formula	space group	system	method	remark	result
monoclinic zirconium dioxide	-	Co_Zr, charge -1, spin 2, about C1 symmetry, nucleus: O with 3 Zr at 2.11 to 2.21 Å and 1 Co at 2.33 Å, 2.33 Å from the atom with the most spin	HSE06	-	isotropic ¹⁷O hyperfine coupling a -7.30 MHz; axial ¹⁷O hyperfine coupling b (A∥ = a + 2b) -2.32 MHz; quadrupole coupling eQVzz/h of ¹⁷O -1.26 MHz; field-gradient asymmetry η 0.31; net spin on the atom (in its Voronoi cell) 0.042 electrons; net s spin on the atom (in its PAW sphere) 0.004 electrons
sapphire (aluminum oxide)	-	Zr_Al-C_Al, charge +1, spin 1/2, about C3 symmetry, nucleus: O with 2 Al at 1.77 to 1.80 Å and 1 Zr at 2.00 Å, 2.66 Å from the atom with the most spin, mean of 3 alike	r2SCAN on HSE06 geometries	this charge is never the stable one; in a test radical the isotropic part was over 25% off the all-electron value	isotropic ¹⁷O hyperfine coupling a -7.81 MHz; axial ¹⁷O hyperfine coupling b (A∥ = a + 2b) -3.46 MHz
HZO	Pc	Y_Zr-Ga_Hf, polar orthorhombic phase, Hf and Zr in alternate (001) planes, charge -1, spin 1/2, about C1 symmetry, nucleus: O with 1 Hf at 2.04 Å, 1 Ga at 2.06 Å and 1 Zr at 2.19 Å, 2.58 Å from the atom with the most spin	HSE06	this charge is never the stable one	isotropic ¹⁷O hyperfine coupling a -14.0 MHz; axial ¹⁷O hyperfine coupling b (A∥ = a + 2b) -12.3 MHz; quadrupole coupling eQVzz/h of ¹⁷O -2.10 MHz; field-gradient asymmetry η 0.38; net spin on the atom (in its Voronoi cell) 0.069 electrons; net s spin on the atom (in its PAW sphere) 0.002 electrons
monoclinic hafnia	-	Si_Hf-Sc_Hf, charge 0, spin 1/2, about C1 symmetry, nucleus: O with 1 O at 2.10 Å and 3 Hf at 2.10 to 2.16 Å, 2.1 Å from the atom with the most spin	r2SCAN on HSE06 geometries	a lower, rearranged state exists; in a test radical the isotropic part was over 25% off the all-electron value	isotropic ¹⁷O hyperfine coupling a -97.6 MHz; axial ¹⁷O hyperfine coupling b (A∥ = a + 2b) -73.6 MHz